Calculated properties

[PBEsol+U] rhombohedral NiMnCa₃O₆ in R3̄c (remark: not the ground state): calculated width of the largest electronic gap close to E_F = 2.513 eV, calculated HOMO-LUMO energy gap ΔE_HL = 2.513 eV
[r2SCAN meta-GGA] In2Te3 in Cm, Bi substituting for Te (3-fold site), 1 in 21: calculated width of the largest electronic gap close to E_F = 0.703 eV, calculated HOMO-LUMO energy gap ΔE_HL = 0.000 eV; vs experiment: undoped In2Te3 (F-43m): band gap 1.2 eV
[revTPSS] orthorhombic AlBN₂ in C222, substitutional C impurity at the N site (next to 4 B), +3% biaxial strain in the (110) plane (cubic {100}), 1 in 16 substituted: calculated width of the largest electronic gap close to E_F = 1.642 eV, calculated HOMO-LUMO energy gap ΔE_HL = 0.048 eV
[HSE06 hybrid DFT] monoclinic AuMgKSe₂ in P2/c, neutral Mg on the Au site, cell size N_atoms = 30: calculated width of the largest electronic gap close to E_F = 1.783 eV, calculated HOMO-LUMO energy gap ΔE_HL = 0.000 eV
[HSE06 hybrid DFT] rhombohedral ordered Mg₀.₂Zn₀.₈S₀.₆Te₀.₄ in R3m: calculated width of the largest electronic gap close to E_F = 1.320 eV, calculated HOMO-LUMO energy gap ΔE_HL = 1.320 eV
[HSE06 hybrid DFT] monoclinic Zn₅CdS₄Se₂ in Pm, neutral S on the Se site (site 1 of 2), cell size N_atoms = 24: calculated width of the largest electronic gap close to E_F = 2.672 eV, calculated HOMO-LUMO energy gap ΔE_HL = 2.672 eV
[HSE06 hybrid DFT] Zn₂SiO₄-II, substitutional B impurity at the Zn site, site fraction 1/12: calculated width of the largest electronic gap close to E_F = 4.348 eV, calculated HOMO-LUMO energy gap ΔE_HL = 0.000 eV; vs experiment: undoped Zn2SiO4 (willemite, R-3): band gap 5.4 eV
[r2SCAN meta-GGA] monoclinic Bi₂ScS₄Br in C2/m, substitutional Cl impurity at the Br site, site fraction 1/6: calculated width of the largest electronic gap close to E_F = 2.157 eV, calculated HOMO-LUMO energy gap ΔE_HL = 2.157 eV
[HSE06+D3(BJ)] monoclinic AsS₂ in P2₁, substitutional Te impurity at the S site (site 6 of 8), 6.25% Te doping: calculated width of the largest electronic gap close to E_F = 1.794 eV, calculated HOMO-LUMO energy gap ΔE_HL = 1.794 eV
[HSE06 hybrid DFT] tetragonal ordered CsCaP₀.₅As₀.₅ in P4mm: calculated width of the largest electronic gap close to E_F = 2.328 eV, calculated HOMO-LUMO energy gap ΔE_HL = 2.328 eV
[HSE06 hybrid DFT] monoclinic ordered YSc₀.₅Ga₀.₅N₂ in C2/m: calculated width of the largest electronic gap close to E_F = 1.592 eV, calculated HOMO-LUMO energy gap ΔE_HL = 1.592 eV
[r²SCAN+D3(BJ)] trigonal RhLiCs₂Cl₆ in P3̄m1, neutral Li on the Cl site, cell size N_atoms = 30 (remark: doubtful): calculated width of the largest electronic gap close to E_F = 1.209 eV
[HSE06 hybrid DFT] orthorhombic Hg₃BeSe₂Te₂ in Pmm2: calculated width of the largest electronic gap close to E_F = 0.248 eV, calculated HOMO-LUMO energy gap ΔE_HL = 0.248 eV
[r²SCAN+rVV10] Pb2CoWO6 in C2/m, Fe substituting for Co, 1 in 4 (remark: not the ground state): calculated width of the largest electronic gap close to E_F = 0.767 eV, calculated HOMO-LUMO energy gap ΔE_HL = 0.000 eV
[BEEF-vdW] tetragonal Mg₃BN₃ in P4/mmm, neutral B interstitial, cell size N_atoms = 56: calculated width of the largest electronic gap close to E_F = 0.587 eV, calculated HOMO-LUMO energy gap ΔE_HL = 0.334 eV
[HSE06 hybrid DFT] CaZrO3 in R-3, N substituting for O, 1 in 18: calculated width of the largest electronic gap close to E_F = 2.981 eV, calculated HOMO-LUMO energy gap ΔE_HL = 2.447 eV, net spin magnetic moment per cell = 1 μB, max. atomic spin moment m_s = 0.543 μB